DFT results

[ωB97M-V/C-PCM//B3LYP-D4 with no outer waters] binding of Cl⁻ to [Zn(H2O)6]²⁺ in aqueous solution to form [ZnCl(H2O)5]⁺ and H2O (remark: the same calculation in ωB97M-V/SMD missed its lab check): log10 K_assoc at T = 25 °C = 7.1
[r2SCAN-D4/SMD//B3LYP-D4 with no outer waters] reaction [La(H2O)9]³⁺ + C2H6O7P2²⁻ ⇌ [La(C2H6O7P2)(H2O)6]⁺ + 3 H2O in aqueous solution, ligand, in any protonation state: 1-hydroxyethane-1,1-diphosphonate (remark: the same calculation in ωB97M-V/SMD missed its lab check; the method's mean absolute error on like measurements is 8.8 log units): log10 K_assoc at T = 25 °C = 13.2
[DLPNO-CCSD(T)/CBS//B3LYP-D4 plus ωB97M-V/SMD solvation with no outer waters] the aqueous equilibrium [Pd(H2O)4]²⁺ + CH2N5⁻ ⇌ [Pd(CH3N5)(OH)(H2O)2]⁺ + H2O, ligand, in any protonation state: 5-aminotetrazolate (remark: the same calculation in ωB97M-V/SMD missed its lab check; the method's mean absolute error on like measurements is 9.5 log units): log10 K_assoc at T = 25 °C = 18.5
[ωB97M-V/C-PCM//B3LYP-D4 with no outer waters] aqueous complex formation ([Co(H2O)6]^2+ + C4H4O6^2- = [Co(C4H4O6)(H2O)3] + 3 H2O), ligand, in any protonation state: L-tartrate (remark: the same calculation in ωB97M-V/SMD missed its lab check): log10 K_assoc at T = 25 °C = 15.4
[ωB97M-V/SMD//B3LYP-D4 with no outer waters] formation of [Ag(C3H2O4)(H2O)2]⁻ from [Ag(H2O)5]⁺ and C3H2O4²⁻ in aqueous solution with release of 3 H2O, ligand, in any protonation state: malonate (remark: this method missed its lab check; the method's mean absolute error on like measurements is 8.1 log units; a structure keeps a stray imaginary mode): log10 K_assoc at T = 25 °C = 6.8, ΔG° of reaction at 25 °C = -39.1 kJ/mol
[PBE0-D3(BJ)/SMD//B3LYP-D4 with 12 explicit outer waters] aqueous complex formation ([Ni(H2O)6]^2+ + C5H10NO2S^- = [Ni(C5H10NO2S)(H2O)3]^+ + 3 H2O), ligand, in any protonation state: L-methioninate (remark: the same calculation in ωB97M-V/SMD missed its lab check; the method's mean absolute error on like measurements is 2.2 log units): log10 K_assoc at T = 25 °C = 12.5
[ωB97M-V/C-PCM//B3LYP-D4 with no outer waters] aqueous ligand substitution [SiF4(H2O)2] + F⁻ → [SiF5(H2O)]⁻ + H2O (remark: the same calculation in ωB97M-V/SMD missed its lab check): log10 K_assoc at T = 25 °C = 22.6
[PBE0-D3(BJ)/SMD//B3LYP-D4 with no outer waters] aqueous ligand substitution [BiCl3(H2O)3] + Cl⁻ → [BiCl4(H2O)2]⁻ + H2O (remark: the same calculation in ωB97M-V/SMD missed its lab check; the method's mean absolute error on like measurements is 8.8 log units): log10 K_assoc at T = 25 °C = 7.6